formula & space group & case & method & remark & energy relative to the R-3 order with 67% unlike pairs [meV/atom] \\
\hline
GaInO$_6$Sc$_2$ & R3 & R3 order with 33% unlike pairs & B3LYP & doubtful: it includes the strain energy of another functional's geometry & -7.928 \\